DFT results

formula & functional & remark & log10 of the forward rate constant in s⁻¹ (200 °C, per site at unit coverages) & log10 of the forward rate constant in s⁻¹ (300 °C, per site at unit coverages) & log10 of the forward rate constant in s⁻¹ (400 °C, per site at unit coverages) & log10 of the backward rate constant in s⁻¹ (300 °C, per site at unit coverages) \\
\hline
H$_{2}$(ads) + F(ads) → HF(ads) + H(ads) on Si-terminated HfSi(210) (axes b < c < a) & harmonic transition-state theory on rev-vdW-DF2 & this method missed its lab check on barriers & -4.4 & -1.6 & 0.5 & 10.0 \\